Simulation summary

FrNdCdPo2Te (Cmcm), (130) surface by r2SCAN+rVV10 => surface energy γ 0.34 J m-2
As2 Ba1 Ge6 In2 (R-3m, #166), (0001) slab by DFT (r2SCAN) => surface energy γ 0.87 J m-2
Nd1 Sb3 Te1 Th2 (Cc, #9), (100) slab by r2SCAN+rVV10 => surface energy γ 1.00 J m-2
SrCdSn (P63mc), (10-13) surface by r2SCAN+rVV10 => surface energy γ 0.90 J m-2
Ir1 Mn1 Si1 (Pnma, #62), (101) slab by DFT (r2SCAN) => surface energy γ 1.94 J m-2
Bi1 Cl8 Sb1 (Pnma, #62), (201) slab by DFT (r2SCAN) => surface energy γ 0.03 J m-2
Ag1 K5 S2 (I4/mcm, #140), (001) slab by DFT (r2SCAN) (remark: may be polar) => surface energy γ 0.26 J m-2
Al4 Cr4 Nb1 V3 (P4mm, #99), (100) slab by DFT (r2SCAN) => surface energy γ 1.99 J m-2
B1 Mn1 Tc2 (Cmcm, #63), (112) slab by DFT (r2SCAN) => surface energy γ 2.81 J m-2
LiNd2RuO6 (P21/c), (011) surface by DFT (r2SCAN) (remark: may be polar) => surface energy γ 1.25 J m-2
CsNdHgTe3 (Cmcm), (041) surface by r2SCAN+rVV10 => surface energy γ 0.37 J m-2
Cd1 Cs1 Nd1 Te3 (Cmcm, #63), (130) slab by r2SCAN+rVV10 => surface energy γ 0.37 J m-2